Simulation summary

formula; case; functional; mean 2D Young's modulus [N/m]
MoS2; 2D sheet; PW91; 122.5